When tetragonal LaIr2GeSi (I4mm, tetragonal) is calculated with r2SCAN, the resistivity from phonons at 300 K (in the basal plane) is 29.05 μΩ cm, the resistivity from phonons at 300 K (along c) is 9.579 μΩ cm, the electron-phonon coupling constant λ is 0.249 and the electrons' mean free path at 300 K is 11.63 nm.
We ran r2SCAN on rhombohedral MoGeO2 (R-3m, rhombohedral) (under uniaxial strain of -3% in the [11-20] direction) and found that its lowest optical phonon at the zone centre (negative if imaginary) is 80.42 cm⁻¹.